Simulation summary

Nb4Te7S (P3m1) | LAK (remark: doubtful: it includes the strain energy of another functional's geometry) | mixing energy relative to NbTe2 and NbS2 in the P-3m1 structure 35.87 meV per atom
Nb4TeS7 (P3m1) | LAK (remark: doubtful: it includes the strain energy of another functional's geometry) | mixing energy relative to NbTe2 and NbS2 in the P-3m1 structure 6.457 meV per atom